First-principles data

bare Ru(0001) slab, full inhibitor layer of butanoic acid (bound by nPrCOOH → C4H7O2* + ½ H2), inhibitor coverage 6.3 nm⁻² (molecules), 1.57 nm² cell / r²SCAN+rVV10 / work function: 3.31 eV
RuSi (No. 221), free-standing 0.48 nm diameter [110] nanowire, 6-atom Ru3Si3 repeat unit / RPBE on rescaled r²SCAN geometries (remark: this method missed its lab check on elements' work functions; counted from a Fermi level inside its gap) / work function: 4.30 eV
Mo (No. 229), free-standing 0.45 nm thick (110) film, 2 monolayers / RPBE on rescaled r²SCAN geometries (remark: this method missed its lab check on elements' work functions) / work function: 4.25 eV
pseudomorphic Nb on single-layer WSe2, 2-ML overlayer / r²SCAN+rVV10 / work function: 3.98 eV / shortest distance between the first layer and substrate Se atoms: 2.67 angstrom / QTAIM (Bader) charge per atom of the first layer: 0.43 e / top-layer spin magnetic moment per atom (Hirshfeld, absolute value): 0.62 μB / E_d − E_F of the surface layer: 0.90 eV
Cu(100) surface carrying 1.0 adsorbed bromine atoms per nm², with no termination before adsorption, cell area 1.01 nm² / RPBE//r²SCAN+rVV10 (remark: r2SCAN+rVV10 missed its lab check on level shifts) / work function: 4.40 eV / shift in work function (ΔΦ) caused by the surface modification: 0.05 eV
pseudomorphic niobium on a bare TiN (111) surface terminated by titanium, 2-ML overlayer / r²SCAN+rVV10 (remark: the slab's magnetism may be an artefact) / work function: 4.60 eV / shortest distance between the first layer and substrate Ti atoms: 2.84 angstrom / QTAIM (Bader) charge per atom of the first layer: -0.24 e / top-layer spin magnetic moment per atom (Hirshfeld, absolute value): 0.00 μB / E_d − E_F of the surface layer: 0.90 eV
adlayer of CN on Si-terminated IrSi(011) (axes b < a < c), A = 1.57 nm² / rev-vdW-DF2 (remark: the surface itself rearranges; at best metastable in rev-vdW-DF2; may be far too high, as forms that rebuild the surface were set aside) / work function at a coverage of 13.3 per nm²: 8.87 eV / average Bader charge per adsorbate at a coverage of 13.3 nm⁻²: -0.70 e
overlayer of SiH3 species on the NiSi(010) slab terminated by both Ni and Si atoms (bulk axes b < a < c), A = 1.16 nm² / rev-vdW-DF2 (remark: at best metastable in rev-vdW-DF2) / work function at a coverage of 0.9 per nm²: 4.90 eV / average Bader charge per adsorbate at a coverage of 0.9 nm⁻²: -0.05 e / work function at a coverage of 2.6 per nm²: 4.73 eV / average Bader charge per adsorbate at a coverage of 2.6 nm⁻²: -0.05 e / work function at a coverage of 6.1 per nm²: 4.55 eV / average Bader charge per adsorbate at a coverage of 6.1 nm⁻²: -0.21 e
Rh (No. 225), free-standing 0.38 nm thick (100) film, 2 monolayers / r2SCAN meta-GGA (remark: this method missed its lab check on elements' work functions; magnetic here, unlike the bulk, perhaps spuriously) / work function: 4.93 eV
an adlayer of CH3 on Pt(111), 1.29 nm² cell / rev-vdW-DF2 (remark: at best metastable in rev-vdW-DF2; a forced packing, past saturation) / work function at a coverage of 11.7 per nm²: 4.57 eV / average Bader charge per adsorbate at a coverage of 11.7 nm⁻²: -0.06 e
overlayer of CH3O on Si-terminated C54-phase TiSi2(111), A = 1.36 nm² / rev-vdW-DF2 (remark: the surface itself rearranges) / work function at a coverage of 8.1 per nm²: 3.14 eV / average Bader charge per adsorbate at a coverage of 8.1 nm⁻²: -0.82 e / work function at a coverage of 8.8 per nm²: 2.86 eV / average Bader charge per adsorbate at a coverage of 8.8 nm⁻²: -0.83 e
an adlayer of atomic H on Sc/Si-terminated ScSi(010) (axes c < a < b), 1.16 nm² cell / rev-vdW-DF2 (remark: the surface itself rearranges; the program warned about an electronic state) / work function at a coverage of 23.2 per nm²: 4.78 eV / average Bader charge per adsorbate at a coverage of 23.2 nm⁻²: -0.62 e